DFT results

Within r2SCAN meta-GGA, a two-dimensional (2D) nanosheet of Sn₂SeS₃ is found to have a VBM depth below vacuum of 6.84 eV.
A two-dimensional (2D) nanosheet of ZrPtSe₂Te₂ (+3% in-plane biaxial strain) was studied in DFT (PBEsol) (remark: doubtful), where its VBM depth below vacuum equals 5.01 eV.
A two-dimensional (2D) nanosheet of Mo₂SSe₃ (-0.8% in-plane biaxial strain) was studied in DFT-LDA (remark: doubtful), where its VBM depth below vacuum equals 5.93 eV.
Within PBEsol+D3(BJ), a sheet of SnHgBi4Te8 (remark: doubtful) is found to have a VBM depth below vacuum of 5.29 eV.
Within DFT (PBEsol), a two-dimensional (2D) nanosheet of WTe₂ (tungsten telluride) (-0.8% in-plane biaxial strain) is found to have a VBM depth below vacuum of 4.73 eV.
A two-dimensional (2D) nanosheet of MoSe₂ (molybdenum selenide) (+1.5% in-plane biaxial strain) was studied in DFT-LDA, where its VBM depth below vacuum equals 5.70 eV.
A two-dimensional (2D) nanosheet of In₂PBr was studied in HSE06@PBE (remark: doubtful: the k-points may have missed a band edge, or a crossing of bands), where its VBM depth below vacuum equals 5.75 eV.
A two-dimensional (2D) nanosheet of WSeTe was studied in DFT (PBE) (remark: doubtful), where its VBM depth below vacuum equals 4.59 eV.
Within DFT (PBEsol), a two-dimensional (2D) nanosheet of GeBi₂Te₄ (remark: doubtful) is found to have a VBM depth below vacuum of 4.65 eV.
A two-dimensional (2D) nanosheet of WMoSe₄ (tungsten molybdenum selenide) (+1% in-plane biaxial strain) was studied in WC, where its VBM depth below vacuum equals 5.30 eV.
A two-dimensional (2D) nanosheet of W₂S₃Se (-1.5% uniaxial strain along the shortest lattice vector) was studied in HSE06@PBE (remark: doubtful), where its VBM depth below vacuum equals 5.49 eV.
A two-dimensional (2D) nanosheet of In₃GaSe₃S was studied in DFT-LDA, where its VBM depth below vacuum equals 6.17 eV.
Within WC, a two-dimensional (2D) nanosheet of RbF (rubidium fluoride) is found to have a VBM depth below vacuum of 5.61 eV.
Within HSE06@PBE, a sheet of GaTe (+2.4% biaxial strain in its plane) is found to have a VBM depth below vacuum of 5.57 eV.
Within PBE+D3(BJ), a two-dimensional (2D) nanosheet of AsSbSTe₂ (+3% in-plane biaxial strain) (remark: doubtful) is found to have a VBM depth below vacuum of 6.10 eV.
Within DFT-LDA, a sheet of GeSe is found to have a VBM depth below vacuum of 4.59 eV.